Calculated properties

| Compound | Space group | Method | Near-Fermi-level density of states (DOS, window half-width ≈ 0.2 eV) [states/eV per atom] | Fermi-surface average of v_F [10⁵ m/s] |
|---|---|---|---|---|
| NiAl2 | Immm | r2SCAN | 0.258 | 7.850 |